Simulation summary

amorphous InGaZnO₄ quenched at 3 K/ps, O atom (neighbours Zn at 1.91 Å (which has 3 O), Zn at 2.06 Å (4 O), In at 2.11 Å (6 O), In at 2.17 Å (6 O); 3.09 Å from the defect) at an O vacancy with one H 2.8 Å away (charge 0; as H on metal; the missing O was bonded to 1 Ga and 3 Zn; the metals nearest to the vacant site are Zn at 1.9 Å, In at 2.2 Å, Zn at 2.6 Å, Zn at 2.7 Å and Zn at 3.1 Å) by HSE06 on r2SCAN geometries (remark: a learned potential made the glass; it may ionize in a larger cell; this form is never the stable one in HSE06) -> s-channel spin population in the atom's projector augmented-wave sphere 0.006 electrons, p component of the local spin magnetization in the PAW sphere 0.032 electrons